Simulation summary

Formula & Symmetry & Case & Theory & Remark & Result & measured \\
\hline
LiTaF$_{6}$ & R$\bar{3}$ & Pb incorporated on the Li sublattice, 1 in 4 & DFT (PBEsol) & - & theoretical largest spacing between adjacent energy levels near the Fermi level 4.892 eV; theoretical highest occupied to lowest unoccupied eigenvalue gap 0.000 eV & - \\
La$_{2}$W$_{2}$O$_{9}$ & P$\bar{1}$ & - & DFT (PBEsol) & - & theoretical largest spacing between adjacent energy levels near the Fermi level 3.048 eV; theoretical highest occupied to lowest unoccupied eigenvalue gap 3.048 eV & - \\
ordered Mg$_{0.25}$Cd$_{0.125}$Zn$_{0.625}$O & R3m & neutral native Cd interstitial, 48-atom cell & AM05 & - & theoretical largest spacing between adjacent energy levels near the Fermi level 0.678 eV; theoretical highest occupied to lowest unoccupied eigenvalue gap 0.678 eV & - \\
ordered Sn$_{0.375}$Ge$_{0.25}$Si$_{0.375}$ & Pmm2 & neutral antisite Si on the Sn sublattice (site 2 of 3), 32-atom cell & PBEsol0 & doubtful & theoretical largest spacing between adjacent energy levels near the Fermi level 0.467 eV; theoretical highest occupied to lowest unoccupied eigenvalue gap 0.467 eV & - \\
In$_{3}$NP$_{2}$ & Imm2 & - & HSE06 hybrid DFT & - & theoretical largest spacing between adjacent energy levels near the Fermi level 0.296 eV; theoretical highest occupied to lowest unoccupied eigenvalue gap 0.296 eV & - \\
ordered W$_{0.25}$Mo$_{0.75}$S$_{0.75}$Te$_{1.25}$ & Pm & neutral antisite S on the Te sublattice (site 2 of 5), 24-atom cell & r2SCAN0 & - & theoretical largest spacing between adjacent energy levels near the Fermi level 1.443 eV; theoretical highest occupied to lowest unoccupied eigenvalue gap 1.443 eV & - \\
Ga$_{3}$Al$_{4}$P$_{6}$As & R3m & neutral antisite Al on the Ga sublattice (next to 1 As and 3 P), 42-atom cell & r2SCAN meta-GGA & - & theoretical largest spacing between adjacent energy levels near the Fermi level 1.468 eV; theoretical highest occupied to lowest unoccupied eigenvalue gap 1.468 eV & - \\
orthorhombic perovskite KNbO$_{3}$ & - & H incorporated on the O sublattice (6-fold site), 1 in 18 & r2SCAN+D3(BJ)-ATM & - & theoretical largest spacing between adjacent energy levels near the Fermi level 2.104 eV; theoretical highest occupied to lowest unoccupied eigenvalue gap 0.000 eV & - \\
Cd$_{2}$SnO$_{4}$ & Pbam & - & HSE12 & - & theoretical largest spacing between adjacent energy levels near the Fermi level 2.534 eV; theoretical highest occupied to lowest unoccupied eigenvalue gap 2.534 eV & - \\
rock-salt CaO & Fm-3m & - & HSEsol & - & theoretical largest spacing between adjacent energy levels near the Fermi level 5.216 eV; theoretical highest occupied to lowest unoccupied eigenvalue gap 5.216 eV & band gap = 7.0 eV (NaCl type, approximate value) \\
LiCuIn$_{2}$S$_{4}$ & I$\bar{4}$ & neutral antisite In on the Cu sublattice, 40-atom cell & HSE06 hybrid DFT & - & theoretical largest spacing between adjacent energy levels near the Fermi level 1.160 eV; theoretical highest occupied to lowest unoccupied eigenvalue gap 1.017 eV & - \\
cinnabar-phase CdTe & - & - & HSE06 hybrid DFT & - & theoretical largest spacing between adjacent energy levels near the Fermi level 0.871 eV; theoretical highest occupied to lowest unoccupied eigenvalue gap 0.871 eV & CdTe (phase not stated): band gap = 1.5 eV (rounded value) \\
Ta$_{2}$O$_{5}$ & Cmmm & Au incorporated on the Ta sublattice, 1 in 8 & r2SCAN meta-GGA & doubtful & theoretical largest spacing between adjacent energy levels near the Fermi level 1.003 eV; theoretical highest occupied to lowest unoccupied eigenvalue gap 1.003 eV & undoped Ta2O5 (phase not stated): band gap = 3.9 eV \\
In2Ga2PAs3 & Pm & - & r2SCAN+rVV10 & - & theoretical largest spacing between adjacent energy levels near the Fermi level 0.520 eV; theoretical highest occupied to lowest unoccupied eigenvalue gap 0.520 eV & - \\
ThNAt & P4/nmm & Ge incorporated on the N sublattice, 1 in 8 & HSE06+D3(BJ) & - & theoretical largest spacing between adjacent energy levels near the Fermi level 1.326 eV; theoretical highest occupied to lowest unoccupied eigenvalue gap 0.000 eV; cell spin magnetic moment 1 Bohr magnetons; maximum spin magnetic moment on a single atom 0.312 Bohr magnetons & - \\
Ga2Al2As3Sb & Cmm2 & - & HSE06 hybrid DFT & - & theoretical largest spacing between adjacent energy levels near the Fermi level 1.149 eV; theoretical highest occupied to lowest unoccupied eigenvalue gap 1.149 eV & - \\